Simulation summary

At the r2SCAN level, Si2W [I4/mmm] (C11b structure, in uniaxial strain normal to (001), lateral lattice held) (remark: past the first instability in r2SCAN) shows a true tensile stress (at 12% tensile strain) of 38.0 GPa, a true tensile stress (at 15% tensile strain) of 39.5 GPa, a true tensile stress (at 18% tensile strain) of 39.2 GPa and a true tensile stress (at 21% tensile strain) of 37.2 GPa.
According to transition-state theory on rev-vdW-DF2//r2SCAN+rVV10, the reaction O-H* + HfCp(NMe2)3 → O-Hf(C5H5)(NMe2)2* + HNMe2 (HfCp(NMe2)3 = (cyclopentadienyl)tris(dimethylamido)hafnium) at a full inhibitor layer of iodoethane (bound by EtI → C2H5* + I*; 1.7 per nm²), less one molecule per cell, on a-HfO2 (6.7 OH/nm²) (1.19 nm² cell, gas at 10 Pa) (remark: not checked against measurements; one patch of a glass that a learned potential made; with estimated vibrations) has a Arrhenius activation energy of the reaction from the adsorbed state (250 °C) of 0.43 eV, a log10 of the rate constant of the reaction from the adsorbed state in s⁻¹ (250 °C) of 7.7 and a log10 of the reaction probability per collision (250 °C) of -4.4.
According to RPBE//rev-vdW-DF2, the reaction SiH* → H* + Si* on Sc/Si-terminated ScSi(010) (axes c < a < b) (remark: the program warned about an electronic state) has an activation barrier from the adsorbed reactant of 0.41 eV.
At the B2GP-PLYP-D3(BJ)//ωB97X-D3(BJ) level, the gas-phase dissociative ionization e⁻ + CH2NHMe → MeN=CH2⁺ + H + 2 e⁻ (parent molecule: methylaminomethyl radical) (remark: not checked against measurements) shows a thermochemical threshold energy at 0 K of 10.45 eV.
At the optB88-vdW//rev-vdW-DF2 level, the decomposition of adsorbed SiFI to adsorbed SiI and adsorbed F on the silicon-terminated (10-11) face of hexagonal MoSi2 (remark: not checked against measurements; the surface itself rearranges) shows a reaction energy (each species adsorbed separately) of -0.02 eV.
According to r2SCAN, a-InGaZnO (In:Ga:Zn = 4:2:3) with one O atom replaced by N (at an O site originally bonded to Ga at 1.89 Å, Ga at 1.92 Å, In at 2.29 Å, In at 2.30 Å) (remark: a learned potential made the glass; not checked against measurements, and a related check on crystals missed; the RPA puts such levels lower in energy; one site in one model) has a transition level below conduction band (+1/-1) of 0.54 eV.
According to ωB97M-V/SMD//B3LYP-D4, the second transition state in the aqueous cleavage of the Si-C bond of Si(OH)3-CH2SiH3 (a cluster model of SiC or SiCO) by HF (no further explicit waters, etchant at 1 mol/L, associative path; at this point: Si-C breaks and H transfer) has a Si-C Wiberg bond order (bond to the leaving group) of 0.39, an intrinsic atomic orbital charge on the central Si of 1.92 e and an intrinsic atomic orbital charge on the leaving C of -1.14 e.
According to B3LYP-D4/C-PCM with no outer waters, the uncharged aqueous species [SnCl2(OH)2(H2O)2] (octahedral, singlet) has a highest harmonic wavenumber of 3790 cm-1.
At the r2SCAN+rVV10 level, wurtzite Al0.67Sc0.33N with Zn on 2.08% of the cation sites and Si on 2.08% of the cation sites (stress-free, one quasi-random Al30Sc16SiZnN48 cell) shows a volume per cation site of 23.01 Å³, a c/a ratio of 1.535 and a mean internal parameter u of 0.3943.
At the PBE0-D3(BJ)/SMD//B3LYP-D4 level, the aqueous cleavage of the In-O bond of In(OH)2(H2O)-OZn(OH)(H2O)2 (a cluster model of an oxide of In, Ga, Zn or Sn, such as IGZO or ITO) by HF2⁻ (3 further explicit waters, etchant at 1 mol/L, a path on which the metal first binds the new group) (remark: this method missed its lab check; the change with temperature is unreliable; the metal has fewer neighbors than in many solids, so may react far more easily than its film; the metal may hold too few waters; ωB97M-V's barriers on metals are below measured ones; forms with a further bridge, which can be much lower, were left out) shows a log10 of the Eyring rate per bond in s⁻¹ (80 °C, 1 mol/L of etchant) of 8.9.
According to r2SCAN, a Ga atom (bonded to 4 O; 3.04 Å from the defect) at an O vacancy holding two H (charge +2; as one H on metal and a hydroxyl; the missing O was bonded to 3 Ga; nearest metals Ga at 1.8 Å, Ga at 2.4 Å, Ga at 2.8 Å, Ga at 2.9 Å and Ga at 3.1 Å) in amorphous mixed oxide of indium, gallium and zinc in the atomic proportions 1:4:1 (remark: such values missed their lab check; a learned potential made the glass; the sign means little, as η is near 1) has a quadrupole coupling C_Q of ⁷¹Ga of -23.1 MHz and a field-gradient asymmetry η of 0.98.
According to transition-state theory on HSE06-D3(BJ)//r2SCAN+rVV10, the ligand transfer O* + TiF4 → O-TiF3* + F*, which hands F to a top In atom (originally bonded to 5 O) on bare bixbyite-type In2O3(111) (1.78 nm² cell) (remark: not checked against measurements; a higher saddle may lie on the way; the ligand ends on another atom) has a log10 of the rate constant of crossing the barrier in s⁻¹ (from the adsorbed state, 150 °C) of 7.5, a log10 of the rate constant of crossing the barrier in s⁻¹ (from the adsorbed state, 250 °C) of 8.7 and a log10 of the rate constant of crossing the barrier in s⁻¹ (from the adsorbed state, 350 °C) of 9.5.
At the r2SCAN level, delta-Ga3Ni5 (r2SCAN structure, axes c < a < b) shows a product ρλ of resistivity and mean free path (constant mean free path, along a) of 11.1 ×10⁻¹⁶ Ω m², a product ρλ of resistivity and mean free path (constant mean free path, along b) of 16.5 ×10⁻¹⁶ Ω m², a product ρλ of resistivity and mean free path (constant mean free path, along c) of 12.5 ×10⁻¹⁶ Ω m² and a product ρλ of resistivity and mean free path (constant mean free path, from the conductivity's mean over directions) of 13.0 ×10⁻¹⁶ Ω m².
At the CCSD(T)//ωB97X-D3(BJ) level, the ionizing electron–Sn(OAc) collision yielding neutral Sn, a rearranged OAc cation and 2 free electrons in the gas phase (remark: not checked against measurements; an atom's spin-orbit lowering may be too small) shows a thermochemical threshold energy at 0 K of 11.74 eV.
According to PBE0-D3(BJ)//ωB97X-D3(BJ), the gas-phase ligand exchange SiF4 + SiH2Cl2 → SiClF3 + SiH2ClF (remark: not checked against measurements) has a reaction enthalpy at 298 K of 11.8 kJ/mol.
At the LDA level, wurtzite AlN alloyed with La at 16.7% of the cation sites ((0001) film at +2% biaxial strain, one quasi-random Al40La8N48 cell, single domain) (remark: not checked against measurements) shows an elastic constant C11 of 259 GPa, an elastic constant C12 of 114 GPa, an elastic constant C13 of 105 GPa, an elastic constant C33 of 267 GPa and an elastic constant C44 of 82 GPa.
According to PBE0-D3(BJ)//ωB97X-D3(BJ), gaseous Co(NH2NH)(acac) (acac: acetylacetonate) (remark: a ground state's spin is unsure) has an energy of the doublet relative to the quartet of 8.5 kJ/mol.
At the r2SCAN level, the B_Be-V_Be complex in wurtzite BeO [P63mc] (charge +1, C1 symmetry, atom: the defect's B, with 4 O as neighbours) shows an on-site force constant (stiffest axis, with all other atoms held) of 36.0 eV/Å², an on-site force constant (middle axis, with all other atoms held) of 25.3 eV/Å² and an on-site force constant (softest axis, with all other atoms held) of 23.3 eV/Å².
At the TASK on r2SCAN geometries level, β-Ga2O3:Hf (C2/m) with [Hf] = 3.2×10²¹ cm⁻³ (8.33% of the Ga sites) (periodic array of neutral dopants, site beside 6 O, at the undoped r2SCAN lattice, no spin-orbit coupling) (remark: not checked against measurements) shows a dopant scattering potential for electrons (rms matrix element times cell volume, between states 0.87 Å⁻¹ apart and 1.74 eV from the band edge) of 22 eV Å³.
According to r2SCAN+rVV10, a free-standing (101) film of 7 cation layers cut from polar orthorhombic (Pca21) ZrO2 (polar axis c, bare) (remark: not checked against measurements; it may have no barrier to the lower form; only metastable) has an effective coordination number in cation layer 7 (counted from the polarization's positive face) of 4.8.
At the transition-state theory on CCSD(T)//PBE0-D3(BJ) level, the gas-phase reaction BH2(NH2) → BH + NH3 (remark: not checked against measurements; the saddle lies below the separated products) shows a log10 of the high-pressure rate constant in s⁻¹ (200 °C) of -36.4, a log10 of the high-pressure rate constant in s⁻¹ (300 °C) of -27.6 and a log10 of the high-pressure rate constant in s⁻¹ (400 °C) of -21.4.
At the HSE06 level, the Si_Al-N_i complex in 2H-AlN (in its lowest form at each charge) (remark: not checked against measurements) shows a lowest principal value of the elastic dipole (positive if it expands the crystal) (charge +1, Fermi level at the valence band top) of 1.6 eV, a middle principal value of the elastic dipole (positive if it expands the crystal) (charge +1, Fermi level at the valence band top) of 7.4 eV and a highest principal value of the elastic dipole (positive if it expands the crystal) (charge +1, Fermi level at the valence band top) of 19.7 eV.
At the r2SCAN level, an O vacancy in a stack of amorphous Al2O3 between Mo(110) electrodes with 6.2 more O per nm² (7.5 Å from the electrode's outer plane at interface 2, in the amorphous Al2O3, at a site bonded to 3 Al, 8.9×10¹³ per cm²) (remark: one site in one model; includes a wider rearrangement of the stack; a lone defect's would differ; not checked against measurements) shows a formation energy at the electrode's Fermi level (against O2 molecules) of 6.59 eV, a scavenging energy to move this site's O into the electrode (negative if favourable) (between the electrode's inner atoms) of 5.46 eV and an energy to move this site's O to the nearer interface (negative if favourable) of 2.48 eV.
According to r2SCAN ΔSCF on r2SCAN+rVV10 geometries, a Cl atom (in Cl3Si; bonded to Si, and to Ir of the surface) of reacted Si2Cl6 (split into Cl2Si (on Ir), Cl3Si (on Ir) and Cl (on Ir)) on clean Ir(111) surface (coverage 0.98 per nm²) (remark: not checked against measurements; other products may be lower) has a core-level Cl 2p3/2 binding-energy shift (relative to Cl bonded to Si in gaseous Si2Cl6, after adding the adsorbate-free surface's work function) of -2.08 eV, an initial-state part of the Cl 2p3/2 shift (relative to Cl bonded to Si in gaseous Si2Cl6, after adding the adsorbate-free surface's work function) of 0.65 eV and a final-state (screening) part of the Cl 2p3/2 shift (relative to Cl bonded to Si in gaseous Si2Cl6, after adding the adsorbate-free surface's work function) of -2.73 eV.